DFT results

Formula	Symmetry	Method	Remark	Relative energy E_rel (reference: I41md structure) [meV/atom]
zinc-blende NNb	F-43m	rSCAN	doubtful: it includes the strain energy of another functional's geometry	447.1
NbP	P6_3/mmc	PET-OMat-S (machine-learned potential)	-	431.4